First-principles data

Q: What does r²SCAN molecular dynamics give for the recoil ejection of W from the surface of H-modified W(110) (14.2 H nm⁻² added to the bare surface) (kick along the outward normal to the W atom, which has 10 W-W and 3 W-H bonds to the surface and lies 1.10 Å below the highest atom, 0.85 nm² cell at 0 K, one trajectory after a recoil of 11.39 eV)?
A: The strongest attractive force pulling the tungsten atom back towards the surface is 4.09 eV/Å, the W height change z − z<sub>0</sub> at the peak restoring force is 1.87 Å, the polar emission angle as the W comes clear of the surface is 35 deg, the in-plane kinetic energy of W on leaving the surface is 0.20 eV, the total kinetic energy of the slab atoms at the moment the W comes clear is 0.86 eV and the largest displacement of any substrate atom when the tungsten atom breaks free of the surface is 0.36 Å.